UTl2LiSe4 (#10) / r²SCAN+rVV10 / electron density of states mass: 5.7 m_e / effective density of conduction states at 300 K: 3.4e+20 per cm³ / distance to the next conduction band of its spin: 0.08 eV / hole mass: 1.1 m_e / hole density of states mass: 2.2 m_e / effective density of valence states at 300 K: 7.9e+19 per cm³